Simulation summary

| Compound | Symmetry | Theory | Mean atomic volume [A^3/atom] |
|---|---|---|---|
| Y2CaO4 | Cmcm | r2SCAN+D3(BJ) | 13.9 |